YAgCuPb (F-43m) by r2SCAN → electronic DOS in a window of about ±0.2 eV centered on the Fermi energy 0.325 states/eV per atom, mean Fermi velocity ⟨v_F⟩ 8.847 10⁵ m/s, G_VRH 16.22 GPa, Hill-averaged Young's modulus 45.48 GPa, elastic stiffness constant C11 85.21 GPa, elastic stiffness constant C12 73.50 GPa
Pb3Ge2Sn (I-4m2), -2.25% (001) biaxial strain, out-of-plane dimension fixed by HSE06 → electronic DOS in a window of about ±0.2 eV centered on the Fermi energy 0.167 states/eV per atom